{"compound": "MgO", "space_group": "Fm-3m", "system": "Sc_Mg-Na_Mg associate, charge 0", "method": "r²SCAN", "remark": "such values missed their lab check, which had only other elements", "initial-state Mg 2p binding-energy shift from the perfect crystal (mean over 3 atoms 3.9 Å from the defect's centre) [eV]": -0.08, "initial-state Mg 2p binding-energy shift from the perfect crystal (one atom 4.4 Å from the defect's centre) [eV]": -0.10}